{"compound": "(110) L10 GaTi surface", "method": "r2SCAN meta-GGA", "work function [eV]": 4.09}
{"compound": "(101) WKN₂ surface", "space_group": "I-42d, #122", "method": "r2SCAN+rVV10", "work function [eV]": 2.11}
{"compound": "(10-1) Sb₃Te₂S₂ surface", "space_group": "C2/m, #12", "method": "r2SCAN+rVV10", "work function [eV]": 4.29}
{"compound": "YMgCo2Ni2", "space_group": "Imm2", "system": "(110) surface", "method": "r2SCAN meta-GGA", "work function [eV]": 3.98}
{"compound": "(001) TiZr₂Mg₂ surface", "space_group": "I4/mmm, #139", "method": "r2SCAN meta-GGA", "work function [eV]": 3.59}
{"compound": "(13-1) Ba₂LiNa₆ surface", "space_group": "C2/m, #12", "method": "r2SCAN+rVV10", "work function [eV]": 2.69}
{"compound": "(210) GaFeMn surface", "space_group": "Pnma, #62", "method": "r2SCAN meta-GGA", "work function [eV]": 4.52}
{"compound": "(20-1) MoVTi₃ surface", "space_group": "C2/m, #12", "method": "r2SCAN meta-GGA", "work function [eV]": 4.24}
{"compound": "Hf4TiC5", "space_group": "I4/m", "system": "(001) surface", "method": "r2SCAN meta-GGA", "work function [eV]": 4.21}
{"compound": "Ti2NbZn", "space_group": "Fm-3m", "system": "(110) surface", "method": "r2SCAN meta-GGA", "work function [eV]": 4.26}
{"compound": "(221) A15 Nb₃Te surface", "method": "r2SCAN+rVV10", "work function [eV]": 3.77}
{"compound": "(111) SnPt₆Zr surface", "space_group": "P4/mmm, #123", "method": "r2SCAN+rVV10", "work function [eV]": 4.91}
{"compound": "(01-12) Ga₂Hf₅C₃ surface", "space_group": "R-3m, #166", "method": "r2SCAN meta-GGA", "work function [eV]": 3.69}
{"compound": "(121) W₄Ta surface", "space_group": "I4/m, #87", "method": "r2SCAN meta-GGA", "work function [eV]": 4.79}
{"compound": "(111) Ga₄ZnIr₅ surface", "space_group": "P4/mmm, #123", "method": "r2SCAN meta-GGA", "work function [eV]": 5.02}
{"compound": "(211) C16 NiZr₂ surface", "space_group": "I4/mcm, #140", "system": "NM calculation", "method": "r2SCAN meta-GGA", "work function [eV]": 3.91}